Simulation summary

Crystal, Space group, Case, Functional, Remark, ¹⁷⁷Hf isotropic hyperfine parameter a_iso [MHz], ¹⁷⁷Hf anisotropic hyperfine parameter b (A∥ = a + 2b) [MHz]
monoclinic HfO2, P2_1/c, "Co interstitial (Co_i), charge +1, spin 1, about Ci symmetry, nucleus: Hf with 7 O at 2.03 to 2.27 Å, 4.7 Å from the atom with the most spin, mean of 2 alike", PBEsol on HSE06 geometries, hardly checked against measurements for such a metal; the isotropic part lacks core polarization, 1.66, 0.26
HfSiO4, I4_1/amd, "missing Hf atom paired with a H interstitial (v_Hf–H_i), charge 0, spin 1/2, about C1 symmetry, nucleus: Hf with 8 O at 2.11 to 2.27 Å, 4.17 Å from the atom with the most spin", r²SCAN on HSE06 geometries, this charge is never the stable one; the isotropic part lacks core polarization, -1.48, 0.16
ordered Hf0.5Zr0.5O2, Pc, "missing O atom paired with a missing O atom (v_O–v_O), polar orthorhombic phase, Hf and Zr in alternate (001) planes, charge +1, spin 1/2, on the O site with 1 Hf and 2 Zr at a mean 2.11 Å and the O site with 2 Hf and 2 Zr at a mean 2.19 Å, about C1 symmetry, nucleus: Hf with 6 O at 2.03 to 2.24 Å, 3.91 Å from the atom with the most spin", HSE, the isotropic part lacks core polarization, 86.9, 7.47